{"formula": "thallium barium silver telluride (TlBaAg2Te4)", "sg": "I4mm, tetragonal", "xc": "r2SCAN+rVV10, harmonic", "root-mean-square displacement of Te along one axis at 298 K by r2SCAN with dispersion forces [Å]": 0.1293}
{"formula": "terbium telluride (Tb5Te7)", "sg": "C2/m, monoclinic", "xc": "r2SCAN+rVV10, harmonic", "root-mean-square displacement of Te along one axis at 298 K by r2SCAN with dispersion forces [Å]": 0.1083}